When a $\mathrm{V_{Si}}$ (q = 0) center (site 1 of 9) in Si$_{3}$C [P3m1, trigonal] (36-atom simulation cell, C-rich chemical potentials) is calculated with DFT (LDA) (remark: doubtful: it includes the strain energy of another functional's geometry), the energy of formation is 0.20 eV. We ran rev-vdW-DF2 on a sheet of WMoO6 [Pmc21] (1 layer) (remark: doubtful) and found that its CBM depth below vacuum is 7.84 eV. We ran DFT (r2SCAN) on a $\mathrm{V_{Na}}$ (q = 0) center in NaNO$_{2}$ [Imm2, orthorhombic] (32-atom simulation cell) and found that its M$_{tot}$ per cell is 0.999 μB and its largest single-site spin moment (m$_{max}$) is 0.237 μB. We ran MACE-MPA-0 (machine-learned potential) on the (010) surface of Li2GaAlO4 [C2/m] (7.2 Å film) and found that its specific surface energy is 1.64 J m-2. We ran DFT (PBE) on a $\mathrm{Pb_{In}}$ center (site 3 of 4) in ordered InP$_{0.75}$As$_{0.25}$ [R3m, rhombohedral] (on 1 of 16 sublattice sites) and found that its computed occupied-unoccupied gap is 0.000 eV. When a zinc blende InAs(110) slab (10.9 Å thick layer) is calculated with DFT (PBE), the CBM depth below vacuum is 4.28 eV. In the lab, the (110) surface of InAs (F-43m) shows an electron affinity of 4.9 eV (single crystal, (110) face, photoelectric threshold minus gap). When a MnP-type PdSi(001) slab [Pnma, orthorhombic] (12.2 Å thick layer) is calculated with DFT (LDA), the work function φ is 4.78 eV. We ran DFT (PBEsol) on CuTlSe2 [I-42d] and found that its cell length a is 5.842 Å, its lattice constant c is 11.78 Å, its ρ is 7.036 g/cm3, its mean NN distance is 2.468 Å and its minimum nearest-neighbour distance is 2.391 Å. When it is measured, a = 5.844, c = 11.65 Å (chalcopyrite, L.T., 298 K) and the density is 7.11 g/cm³ (chalcopyrite, low-temperature form). We ran Stillinger-Weber (force field) on ordered Zn$_{0.5}$Cd$_{0.5}$Se [P$\bar{4}$m2, tetragonal] and found that its V/N is 25.1 Å3/atom. When HfTiCSi [Pm, monoclinic] is calculated with DFT (PBE), the density of states N(E) averaged over approximately E$_{F}$ ± 0.4 eV is 0.403 states/eV per atom. When a RuCuAg(100) slab [I4mm, tetragonal] (5.2 Å thick layer) is calculated with DFT (PBEsol), the mean NN distance is 2.432 Å, the slab thickness between the outermost nuclei is 3.808 Å and the minimum nearest-neighbour distance is 2.270 Å. When a $\mathrm{Si_{Bi}}$ center in In$_{2}$GaP$_{2}$Bi [P3m1, trigonal] (on 1 of 4 sublattice sites) is calculated with vdW-DF-cx (remark: doubtful: it includes the strain energy of another functional's geometry), the substitution energy E$_{sub}$ is -0.06 eV. When Bi2FeRuO6 [R3] is calculated with DFT (PBEsol), the formation enthalpy is -1.15 eV per atom. When rock-salt LuS [Fm-3m] is calculated with DFT (r2SCAN), the bulk modulus K is 111 GPa. When Ca substituting for K (12-fold site) in K3NbO8 [I-42m] (16.7% Ca) is calculated with DFT (r2SCAN), the cell length a is 6.679 Å, the lattice constant c is 7.837 Å, the average nearest-neighbor distance at the 12-coordinate dopant site is 2.762 Å and the relative change in mean atomic volume is -2.895 %. We ran r²SCAN+rVV10 on ordered PbS$_{0.5}$Te$_{0.5}$ [R$\bar{3}$m, rhombohedral] and found that its computed widest DOS gap near the Fermi level E$_{F}$ is 0.858 eV and its computed occupied-unoccupied gap is 0.858 eV. We ran DFT (PBEsol) on a Ga$_{3}$AsSb$_{2}$(100) slab [I$\bar{4}$m2, tetragonal] (6.3 Å thick layer) and found that its specific surface energy is 0.61 J m-2. When a CoPtNi(001) slab [P2/m, monoclinic] (12.8 Å thick layer) is calculated with DFT (PBE), the mean NN distance is 2.534 Å, the slab thickness between the outermost nuclei is 10.58 Å and the minimum nearest-neighbour distance is 2.510 Å. When a two-dimensional (2D) nanosheet of BN is calculated with optB86b-vdW, the CBM depth below vacuum is 1.75 eV. We ran r²SCAN+D3(BJ) on N substituting for S (next to 3 Hf) in HfNbS4 [P-3m1] (25% N) and found that its cell length a is 3.347 Å, its lattice constant c is 10.96 Å, its average nearest-neighbor distance at the 3-coordinate dopant site is 2.066 Å and its relative change in mean atomic volume is -14.64 %. We ran DFT (r2SCAN) on Hf5ZrN6 [C2/m] and found that its formation enthalpy is -1.99 eV per atom. We ran DFT (PBE) on a $\mathrm{V_{Hf}}$ (q = 0) center in ordered Hf$_{0.5}$Ti$_{0.5}$C [R$\bar{3}$m, rhombohedral] (28-atom simulation cell) and found that its density of states N(E) averaged over approximately E$_{F}$ ± 0.4 eV is 0.290 states/eV per atom. When an ordered Hf$_{0.5}$Ti$_{0.5}$N(110) slab [P4/mmm, tetragonal] (4.4 Å thick layer) is calculated with DFT (PBEsol), the work function φ is 2.69 eV. We ran DFT (PBEsol) on TaNb4VN6 [P-6] and found that its V/N is 10.9 Å3/atom.